Computed values

When Sb on In's site in zinc-blende InP in F-43m (in its lowest form at each charge) is calculated with DD-r2SCAN, the one third of the trace of the isotropic elastic dipole tensor, Tr(P)/3, in the +1 charge state with the Fermi energy at the valence-band edge (positive if the defect expands the lattice) is 3.8 eV.
When the complex formed by tellurium at the phosphorus position and interstitial hydrogen in zincblende GaP (in its lowest form at each charge) is calculated with HSE (remark: not checked against measurements), the isotropic elastic dipole in charge state 0 (positive for lattice expansion) is 9.7 eV.
When Cu on Zn's site in ZnTe in F-43m (in its lowest form at each charge) is calculated with DD-r2SCAN (remark: not checked against measurements), the one third of the trace of the isotropic elastic dipole tensor, Tr(P)/3, in the -1 charge state with the Fermi energy at the valence-band edge (positive if the defect expands the lattice) is -2.6 eV.